Computed values

We ran r2SCAN-D4//ωB97X-D3(BJ) on the gas-phase dissociative ionization e⁻ + NiCl2(tmeda) → NiCl2 + tmeda⁺ + 2 e⁻ (tmeda: tetramethylethylenediamine) (remark: not checked against measurements) and found that its reaction threshold energy from thermochemistry at 0 K is 8.92 eV.
We ran PBE0-D3(BJ)//ωB97X-D3(BJ) on the gas-phase ion-pair formation e⁻ + BCl(NMe2)2 → BCl(NMe2)⁻ + NMe2⁺ (rearranged) + e⁻ (remark: not checked against measurements) and found that its reaction threshold energy from thermochemistry at 0 K is 10.06 eV.
We ran ωB97M-V//ωB97X-D3(BJ) on the gas-phase dissociative electron attachment e⁻ + Cu(acac)(C2Me2) → Cu(C2Me2)⁻ (as loosely held pieces) + acac (C2Me2: 2-butyne, acac: acetylacetonato) (remark: not checked against measurements) and found that its reaction threshold energy from thermochemistry at 0 K is 3.70 eV.
When the gas-phase dissociative ionization e⁻ + Cr(CO)4(NCMe) → Cr(CO)3(NCMe) + CO⁺ + 2 e⁻ (NCMe: acetonitrile) is calculated with ωB97M-V//ωB97X-D3(BJ) (remark: not checked against measurements), the reaction threshold energy from thermochemistry at 0 K is 15.38 eV.
We ran r2SCAN-D4//ωB97X-D3(BJ) on the gas-phase dissociative ionization e⁻ + MnCp(CO)2(NH3) → MnCp(CO)(NH3) + CO⁺ + 2 e⁻ (remark: not checked against measurements; the double hybrid and the other functionals disagree; a ground state's spin is unsure) and found that its reaction threshold energy from thermochemistry at 0 K is 15.90 eV.
When the gas-phase ion-pair formation e⁻ + MgCp(vinyl) → MgCp⁺ + C2H3⁻ + e⁻ is calculated with ωB97M-V//ωB97X-D3(BJ) (remark: not checked against measurements), the reaction threshold energy from thermochemistry at 0 K is 8.93 eV.
We ran CCSD(T)//ωB97X-D3(BJ) on the gas-phase dissociative ionization e⁻ + ZnCl2(OMe2) → ZnCl(OMe2) + Cl⁺ + 2 e⁻ (remark: not checked against measurements) and found that its reaction threshold energy from thermochemistry at 0 K is 17.62 eV.
We ran ωB97M-V//ωB97X-D3(BJ) on the gas-phase dissociative ionization e⁻ + MnEt(CO)4 → Mn(CO)4⁺ + C2H5 + 2 e⁻ (remark: not checked against measurements; far from the other functionals; a ground state's spin is unsure) and found that its reaction threshold energy from thermochemistry at 0 K is 9.14 eV.
We ran B2GP-PLYP-D3(BJ)//ωB97X-D3(BJ) on the gas-phase dissociative ionization e⁻ + Hf(NMe2)3(O2CH) → Hf(NMe2)2(O2CH) + NMe2⁺ (rearranged) + 2 e⁻ (remark: not checked against measurements) and found that its reaction threshold energy from thermochemistry at 0 K is 10.02 eV.
When the gas-phase dissociative electron attachment e⁻ + AlMe3(PH3) → AlMe2(PH3)⁻ (as loosely held pieces) + CH3 is calculated with ωB97M-V//ωB97X-D3(BJ) (remark: not checked against measurements), the reaction threshold energy from thermochemistry at 0 K is 2.95 eV.
When the gas-phase dissociative electron attachment e⁻ + AlMe2(iPr-amd) → AlMe2⁻ + iPr-amd (iPr-amd: N,N'-diisopropylacetamidinato) is calculated with B2GP-PLYP-D3(BJ)//ωB97X-D3(BJ) (remark: not checked against measurements), the reaction threshold energy from thermochemistry at 0 K is 4.55 eV.
When the gas-phase dissociative ionization e⁻ + BMe(NMe2)2 → BMe(NMe2) + NMe2⁺ (rearranged) + 2 e⁻ is calculated with CCSD(T)//ωB97X-D3(BJ) (remark: not checked against measurements), the reaction threshold energy from thermochemistry at 0 K is 10.42 eV.